CCSD(T) embedded in RPA+ run on Si2N2O (disilicon dinitride oxide), iron hopping between interstitial positions, orthorhombic, doubly positive, unpaired electrons: 4 (remark: The program warned of embedding_open_shell_cut; this method missed its lab check) finished: E_m along [0 0 1] = 0.76 eV
HSE06 run on SiC, H migration by the interstitial mechanism, 3C, charge +1 (remark: this method missed its lab check) finished: energy barrier for migration in three dimensions = 0.58 eV
RPA+ on HSE06's orbitals run on MoS2 (molybdenum disulfide), migration of the Cl_S–V_S pair, bulk 2H, singly positive (remark: In r2SCAN, at the highest saddle, a mostly empty level lies below the host's valence edge, so the defect may not quite hold this charge there; The program warned of gap_may_close; this method missed its lab check) finished: hopping barrier within the (0 0 1) plane = 2.96 eV
HSE06 on a learned potential's paths run on pyrochlore calcium pyrotantalate, calcium hopping between interstitial positions, ion charge: 2, path: the easiest finished: barrier height for migration = 1.13 eV
RPA+ on r2SCAN's orbitals run on TiO2 (titanium dioxide), silver hopping between interstitial positions, rutile, singly positive (remark: this method missed its lab check) finished: E_m along [0 0 1] = 0.41 eV
r2SCAN+rVV10 on a learned potential's paths run on monoclinic C4H12AgNSe5 (Cc, no. 9), silver vacancy hopping, ion charge: 1, path: the easiest finished: barrier height for migration = 0.33 eV
RPA+ on HSE06's orbitals run on CdTe, In migration by the interstitial mechanism, zinc-blende, charge +1 (remark: this method missed its lab check) finished: energy barrier for migration in three dimensions = 0.78 eV
CCSD(T) embedded in RPA+ run on GaP, Ni migration by the interstitial mechanism, zinc-blende, charge 0 (remark: The region's orbitals weren't clearly set apart from the rest in both structures, so the two regions may not be alike) finished: energy barrier for migration in three dimensions = 0.66 eV
HSE06 run on Al2O3 (alumina), cobalt hopping between interstitial positions, corundum, singly positive, unpaired electrons: 2 (remark: In earlier runs, with structures that HSE06 relaxed itself, its barrier was 2.82 eV, so r2SCAN's may not suit this or the later methods; this method missed its lab check) finished: hopping barrier within the (0 0 1) plane = 2.95 eV
r2SCAN run on ZnS (zinc sulfide), phosphorus hopping between interstitial positions, zinc-blende, singly negative (remark: this method missed its lab check) finished: energy barrier for migration in three dimensions = 0.83 eV
r2SCAN run on tetragonal GeO2 (germanium dioxide) (P42/mnm, no. 136), carbon hopping between interstitial positions, rutile, doubly positive finished: 3D migration energy barrier E_m = 3.16 eV
r2SCAN on a learned potential's paths run on Al2Ge2O7 (C2/c), Al migration by the interstitial mechanism, charge: 3, path: the easiest finished: barrier height for migration = 0.91 eV
HSE06 run on tetragonal SnO (tin monoxide) (P4/nmm, no. 129), germanium hopping between interstitial positions, tetragonal, net charge 0 finished: barrier to migration along the (0 0 1) plane = 0.68 eV
RPA+ on r2SCAN's orbitals run on Si (silicon), argon hopping between interstitial positions, diamond-cubic, net charge 0 finished: energy barrier for migration in three dimensions = 1.28 eV
CCSD(T) embedded in RPA+ run on ZrO2 (zirconia), germanium hopping between interstitial positions, monoclinic, net charge +4 (remark: this method missed its lab check) finished: hopping barrier within the (1 0 0) plane = 2.78 eV
r2SCAN run on Y2O3 (yttrium oxide), migration of the Al_Y–V_Y pair, bixbyite, triply negative (remark: this method missed its lab check) finished: energy barrier for migration in three dimensions = 2.20 eV
r2SCAN run on cubic Al (aluminum) (Fm-3m, no. 225), migration of the Pt_Al–V_Al pair, fcc finished: 3D migration energy barrier E_m = 1.16 eV, highest transition-state energy among solute hops = 1.16 eV, activation energy for diffusion = 1.79 eV, formation energy ΔE_f per vacancy = 0.79 eV, binding energy between a solute atom and a vacancy (positive if favourable) = 0.16 eV
r2SCAN on a learned potential's paths run on monoclinic Ba2ZnO3 (C2/c, no. 15), oxygen vacancy hopping, ion charge: -2, path: the easiest finished: barrier height for migration = 0.56 eV
r2SCAN+U on a learned potential's paths run on Ag2NiScF7 (Imm2), Ag migration by the vacancy mechanism, charge: 1, path: the easiest finished: barrier height for migration = 0.09 eV
HSE06 on a learned potential's paths run on indium vanadate-III, indium vacancy hopping, ion charge: 3, path: the easiest finished: barrier height for migration = 1.90 eV
r2SCAN+rVV10 on a learned potential's paths run on cubic MgCd3Te4 (P-43m, no. 215), magnesium hopping between interstitial positions, ion charge: 2, path: the easiest finished: barrier height for migration = 0.65 eV
HSE06 run on cubic Sc2O3 (scandium oxide) (Ia-3, no. 206), migration of the B_Sc–V_Sc pair, bixbyite, triply negative finished: 3D migration energy barrier E_m = 2.79 eV, highest transition-state energy among solute hops = 2.30 eV
RPA+ on HSE06's orbitals run on HfZrO4 (HZO), zinc hopping between interstitial positions, ordered ferroelectric, net charge 0 (remark: this method missed its lab check) finished: E_m along [1 0 0] = 1.67 eV
r2SCAN run on cubic In2O3 (indium oxide) (Ia-3, no. 206), migration of the Cl_O–V_O pair, bixbyite, triply positive finished: 3D migration energy barrier E_m = 2.07 eV
HSE06 on a learned potential's paths run on orthorhombic Ca2Bi2O7 (Imma, no. 74), calcium vacancy hopping, ion charge: 2, path: the easiest finished: barrier height for migration = 1.36 eV
r2SCAN run on cubic CaF2 (calcium fluoride) (Fm-3m, no. 225), aluminum hopping between interstitial positions, fluorite-type, triply positive (remark: 2 of the search's elastic bands or relaxations gave no result, which could hide a lower path) finished: 3D migration energy barrier E_m = 1.90 eV
HSE06 run on trigonal La2O3 (lanthanum oxide) (P-3m1, no. 164), migration of the Be_La–V_La pair, hexagonal, net charge -4 (remark: The guest and the vacancy have formal charges of one sign, so they may repel, and be kept together only by the definition) finished: barrier to migration along the (0 0 1) plane = 0.81 eV, highest transition-state energy among solute hops = 0.81 eV
HSE06 run on cubic AlAs (aluminum arsenide) (F-43m, no. 216), migration of the N_As–V_As pair, zinc-blende, singly positive finished: 3D migration energy barrier E_m = 3.08 eV, highest transition-state energy among solute hops = 3.08 eV
HSE06 run on GaAs (gallium arsenide), molybdenum hopping between interstitial positions, zinc-blende, net charge 0 (remark: If the spin changes on the way, to 4 unpaired electrons, the barrier in r2SCAN could be as low as 1.26 eV; If the spin changes on the way, to 4 unpaired electrons, the barrier in HSE06 could be as low as 1.27 eV; If the spin changes on the way, to 2 unpaired electrons, the barrier in r2SCAN in the smaller cell could be as low as 1.69 eV) finished: energy barrier for migration in three dimensions = 2.16 eV
RPA+ on r2SCAN's orbitals run on WS2 (tungsten disulfide), chlorine hopping between interstitial positions, bulk 2H, singly positive (remark: In this method r2SCAN's two structures are level within 0.03 eV, so they probably aren't its own minimum and saddle, and its own barrier may be higher; this method missed its lab check) finished: hopping barrier within the (0 0 1) plane = 0.00 eV
RPA+ on r2SCAN's orbitals run on Si3N4 (silicon nitride), hafnium hopping between interstitial positions, β-phase, doubly positive, unpaired electrons: 2 (remark: this method missed its lab check) finished: E_m along [0 0 1] = 0.57 eV
r2SCAN+U on a learned potential's paths run on triclinic AgV4O10 (P1, no. 1), silver hopping between interstitial positions, ion charge: 1, path: the easiest finished: barrier height for migration = 0.39 eV